N₂H₄(ad) → 2 NH₂(ad) on Mo(321) (C₆H₆ precoverage: 1.2 nm⁻²), 1.67 nm² cell
functional: rev-vdW-DF2
remark: this method missed its lab check on clean surfaces' barriers; no saddle was found on the path
energy of the proposed path's top above the adsorbed reactant: 0.07 eV
energy of the proposed path's top above the separately adsorbed products: 3.59 eV